Q: What does transition-state theory on HSE06-D3(BJ)//r2SCAN+rVV10 give for PCl3 adsorbed on clean (100) surface of Si$_{0.5}$Ge$_{0.5}$ with p(2×2) ordering of buckled dimers (surface cell area 1.22 nm², p = 10 Pa) (remark: not checked against measurements; one random arrangement of the alloy)?
A: The base-10 logarithm of the equilibrium fractional coverage of the intact adsorbate at 250 °C, without reactions is -1.5.

Task: estimate the GGA-PBEsol result for the aluminum vacancy on the aluminum-terminated (001) face of AuAl (P21/m) (ideally truncated crystal, lowest-energy surface termination, cell angle beta of 92 degrees) (remark: the same calculation in r2SCAN missed its lab check on pure metals' adatoms; its lowest form is 2 × Al vacancy plus Al on Au's site plus Au on Al's site plus Al adatom; a lower form of the defect may exist; may depend on the cell's size; this ideal face wouldn't be stable in equilibrium).
Answer: migration energy barrier in the [010] direction 0.47 eV and migration energy barrier E$_{m}$ along [010] with respect to the path's lowest metastable configuration 0.27 eV

Q: What does r²SCAN give for an O atom (bonded to 1 In, 1 Ga and 1 Zn; 3.04 Å from the defect) at interstitial H (charge -1; as a hydroxyl; nearest metals Zn at 2.5 Å, Ga at 2.5 Å, In at 2.7 Å, In at 2.8 Å and Ga at 3.0 Å) in amorphous In-Ga-Zn-O (In:Ga:Zn = 3:2:1) (remark: such values missed their lab check; a learned potential made the glass; metals trap two of the electrons, and in HSE06 such forms are almost never as stable as charge +1; the sign means little, as η is near 1)?
A: The ¹⁷O quadrupole coupling constant (C_Q) is -2.95 MHz and the η$_{Q}$ is 0.96.

Task: estimate the LAK ΔSCF on r2SCAN geometries result for a Hf atom (bonded to 8 O at 2.08 to 2.38 Å; 3.2 Å into the monoclinic HfO2(010) from the electrode's outer plane) in a stack of stack of HfO$_{2}$ (monoclinic, (010) orientation) between TiN(001) electrodes with its oxygen content raised by 7.5 atoms/nm² (remark: atoms' shifts narrowly missed their lab check; one small model of the interface; the oxide's binding energies are probably too high).
Answer: E$_{B}$^F(Hf 4f, solid) − E$_{B}$^V(Hf 4f, HfF$_{4}$ gas) -8.29 eV

Task: estimate the LAK on r2SCAN geometries result for a Ga atom (bonded to 4 O at 1.82 to 1.94 Å) in non-crystalline InGaZnO$_{4}$ (melt-quench model no. 4, without defects) (remark: such values missed their lab check; a learned potential made the glass).
Answer: ⁷¹Ga quadrupole coupling C_Q (eQV_zz/h) 24.7 MHz

Q: What does transition-state theory on HSE06-D3(BJ)//r2SCAN+rVV10 give for the reaction O-H* + APTES → O-Si(OEt)2(C3H8N)* + EtOH (APTES = (3-aminopropyl)triethoxysilane) on non-crystalline HfO$_{2}$ with 6.7 surface OH groups per square nanometer (surface cell area 1.19 nm², p = 10 Pa) (remark: r2SCAN+rVV10 missed its lab check on sticking probabilities; one patch of a glass that a learned potential made; with estimated vibrations)?
A: The log10 of the net rate per site in s⁻¹ at 150 °C, ignoring competing reactions is 0.7, the log10 of the net rate per site in s⁻¹ at 250 °C, ignoring competing reactions is 2.8, the log10 of the net rate per site in s⁻¹ at 350 °C, ignoring competing reactions is 3.8 and the log10 of the net rate per site in s⁻¹ at 450 °C, ignoring competing reactions is 3.0.

Q: What does LAK on r2SCAN geometries give for a Ga atom (neighbours O at 1.81, 1.81 and 1.89 Å; nearest metal Zn at 2.68 Å; 1.83 Å from the defect) with the most spin in its sphere at an O vacancy (charge +1; the missing O was bonded to 2 Ga and 2 Zn; nearest metals Ga at 1.8 Å, Zn at 2.2 Å, Zn at 2.4 Å, Ga at 3.0 Å and Zn at 3.1 Å) in amorphous In-Ga-Zn-O (In:Ga:Zn = 1:3:6) (remark: a learned potential made the glass; it may ionize in a larger cell; this form is never the stable one in HSE06)?
A: The s-orbital spin population in the atom's PAW sphere is 0.093 electrons, the n$_{p}$↑ − n$_{p}$↓ within the atomic PAW sphere is 0.098 electrons and the net spin of d character in the atom's projector augmented-wave sphere is 0.007 electrons.

Task: estimate the HSE06 on r2SCAN+rVV10 geometries result for a stack of α-In2Se3-type In2S3 (fourfold side up), α-In2Se3-type In2S3 (fourfold side down) and α-In2Se3-type In2S3 (fourfold side down) (bottom to top) in AcBbA BaAcB AbBcA stacking (sites lettered from the bottom, anions in capitals) (remark: not checked against measurements; rough, as the gap is nearly or fully closed).
Answer: calculated bandgap energy 0.12 eV

Q: What does HSE06 ΔSCF on r2SCAN+rVV10 geometries give for an F atom (in F5Mo; bonded to Mo; one of 5 alike) of reacted MoF6 (split into CH3F5Mo (with CH3 from the slab, with no bond to the surface) and F (on Si)) on amorphous SiO2 with 2.1 OSiMe3 and 2.1 OH per nm² (coverage 0.69 per nm²) (remark: not checked against measurements; one small patch, and a learned potential made the glass; the surface is metastable, as it has a lower form; other products may be lower; less sure, as electrons probably drifted into a level that the hole pulls down)?
A: The F 1s binding energy shift relative to F bonded to Mo in gas-phase MoF$_{6}$ is -2.57 eV.

Q: What does rev-vdW-DF2 give for the reaction SiF3CH3* → CH3* + SiF3* on Si-terminated TaSi2(10-12) (remark: not checked against measurements)?
A: The energy change of the surface reaction, each species adsorbed on its own is -0.26 eV.

Task: estimate the RPBE result for a Si dangling bond (two Si and one O back bonds) near the interface of Al-doped HfO$_{2}$/SiO$_{2}$/Si(001) (0.5 Å into the Si from interface 1, the upper (001) face of Si against SiO2, total charge 0, reaction: Si• + H2 → Si-H + H) (remark: one path at one site in one model; the end is hardly a minimum; the same calculation in HSE06 missed its lab check).
Answer: E$_{TS}$ − E$_{FS}$ 0.00 eV and reaction energy 1.05 eV

Task: estimate the LDA on rescaled PBEsol geometries result for the (5 3 -1) face of cubic Cu (copper) (Fm-3m) (miscut from (110), without reconstruction) (remark: not checked against measurements).
Answer: workfunction 4.72 eV

Task: estimate the transition-state theory on ωB97M-V//r2SCAN+rVV10 result for the reaction Si3H8(g) + H* → SiH3* + Si2H6(g) (exchange with a surface group; the molecule's Si atom gives one of its own H atoms to the leaving group, and takes the surface's) at a surface Si atom on H-terminated Si(001)-(2×1) (cell cross-section 2.36 nm² parallel to the surface) (remark: not checked against measurements).
Answer: log10 of the rate coefficient in s⁻¹ for crossing the barrier out of the adsorbed state at 800 °C 3.9 and log10 of the rate coefficient in s⁻¹ for crossing the barrier out of the adsorbed state at 1000 °C 5.3

Q: What does PBE0-D3(BJ)//ωB97X-D3(BJ) give for the gas-phase dissociative electron attachment e⁻ + CF3NF2 → CF3⁻ + NF2 (parent molecule: pentafluoromethylamine) (remark: not checked against measurements)?
A: The 0 K thermochemical limit for the reaction is 0.96 eV.

Task: estimate the r2SCAN+rVV10 result for the reaction Si-O + HF → Si-F + H-O of one molecule with one Si-O bond in glassy Zn$_{2}$SiO$_{4}$ (for a representative 1.65 Å bond between the Si under attack (bound to 4 O) and the leaving-group O (bound to 1 Si and 2 Zn, at 117° and 134° to the bond)) (remark: a learned potential made the glass; other bonds change too; the highest of 3 saddles).
Answer: zero-point energy (ZPE) contribution to the transition state energy, referenced to the isolated molecule and the empty glass 0.10 eV

Task: estimate the r2SCAN + a Boltzmann size-effect model result for B31 rhodium monosilicide ((111)-oriented single crystal, current direction [1-10], completely diffuse boundary scattering at the surfaces) (remark: not checked against measurements; its bulk resistivity comes from a calculation that missed its lab check).
Answer: film resistivity ρ at t = 5 nm, T = 295 K 327 uOhm cm, film resistivity ρ at t = 10 nm, T = 295 K 260 uOhm cm and film resistivity ρ at t = 20 nm, T = 295 K 225 uOhm cm

Task: estimate the r2SCAN+rVV10 result for monoclinic HfO$_{2}$ in P21/c symmetry with an Zr fraction of 25% on the cation sites, dopants occupying neighbouring cation planes in turn, the planes normal to c of the polar phase (Hf$_{24}$Zr$_{8}$O$_{64}$ cell at its equilibrium lattice parameters) (remark: not checked against measurements).
Answer: mean electronic dielectric constant 4.66

Task: estimate the transition-state theory on ωB97M-V//r2SCAN+rVV10 result for the reaction O-H* + WOCl4 → O-WOCl3* + HCl on non-crystalline Al$_{2}$O$_{3}$ with 7.2 surface OH groups per square nanometer (surface cell area 1.11 nm², p = 10 Pa) (remark: r2SCAN+rVV10 missed its lab check on sticking probabilities; a higher saddle may lie on the way; includes a surface proton's move; one patch of a glass that a learned potential made; other bonds change too; the slab has a lower form).
Answer: Arrhenius activation energy E$_{a}$ with the adsorbed state as initial state, T = 250 °C 0.39 eV and log10 of the rate constant from the adsorbed state in s⁻¹ at 250 °C 9.5

Q: What does optB88-vdW//rev-vdW-DF2 give for the reaction MoCl* → Mo* + Cl* on Si-terminated tetragonal MoSi2(112) precovered with 7.3 Si per nm² (1.24 nm² cell) (remark: the same calculation in rev-vdW-DF2 missed its lab check on clean surfaces' barriers; the surface itself rearranges; the layer rearranges into a lower form than its reference; the saddle has no imaginary mode on a rigid slab; the layer rearranges into a higher form than its reference, and a lower one may exist; the search may have missed a lower arrangement of the layer; the products may have a lower form, or attract)?
A: The activation barrier for the back reaction starting from separately adsorbed products is 0.09 eV.

Task: estimate the RPBE//rev-vdW-DF2 result for loss of one H atom from adsorbed CH$_{2}$CN to the surface, forming CHCN* and H*, on Al-terminated RuAl(100).
Answer: activation barrier relative to the adsorbed reactant 1.30 eV

Q: What does r2SCAN+rVV10 give for In-doped wurtzite Al$_{0.67}$Sc$_{0.33}$N with In on 8.33% of cation sites (fully relaxed, single Al$_{28}$Sc$_{16}$In$_{4}$N$_{48}$ SQS)?
A: The mean net Bader charge of Al is 2.49 e, the mean net Bader charge of Sc is 1.88 e, the mean net Bader charge of In is 1.52 e and the mean net Bader charge of N is -2.21 e.

Task: estimate the HSE06 result for O at an interstitial site in amorphous In-Ga-Zn oxide (In:Ga:Zn = 1:2:1 at. ratio) (at a site where it rests at charge 0 as a peroxide ion, with O bonded to In at 2.14 Å, In at 2.20 Å, and O bonded to Zn at 2.01 Å, Zn at 2.21 Å, In at 2.25 Å) (remark: a learned potential made the glass; not checked against measurements, and a related check on crystals missed; the RPA puts such levels lower in energy; one site in one model).
Answer: transition level (0/2-) below E$_{c}$ 0.82 eV

Q: What does transition-state theory on HSE06-D3(BJ)//r2SCAN+rVV10 give for the reaction N-[C3H7Cl2Si]* + MoO2Cl2 → N-MoOCl2(O[C3H7Cl2Si])* at a full inhibitor layer of trichloro(propyl)silane (bound by Si(nPr)Cl3 + H* → SiC3H7Cl2* + HCl; 2.6 per nm²) on amorphous Si$_{3}$N$_{4}$, surface groups: 4.3 NH$_{2}$/nm² + 4.3 NH/nm² (surface cell area 1.16 nm², p = 10 Pa) (remark: not checked against measurements; its edge-sharing tetrahedra may be unusually reactive; one patch of a glass that a learned potential made; the product can fall back, so it assumes a further step that takes 1 s; the slab has a lower form; the top may be a constrained point on the way into the layer; with estimated vibrations)?
A: The log10 of the net rate per site in s⁻¹ at 250 °C, ignoring competing reactions is -18.7, the log10 of the net rate per site in s⁻¹ at 400 °C, ignoring competing reactions is -14.6 and the log10 of the net rate per site in s⁻¹ at 550 °C, ignoring competing reactions is -12.5.

Task: estimate the r2SCAN+rVV10 result for 5-atom Ru cluster on the TiN(111) surface terminated with a monolayer of NH substituting for the next N layer (lowest-energy non-flat-lying structure) (remark: an idealized termination).
Answer: smallest Ru-Ru separation within the cluster 2.36 Å, shortest adsorbate–N(surface) distance 1.98 Å, sum of the Bader charges of the cluster atoms 0.59 e, net spin magnetisation of the cluster by Hirshfeld partitioning 7.1 Bohr magnetons and cluster/support interaction energy with the isolated cluster kept at its adsorbed geometry (positive for attraction) 4.84 eV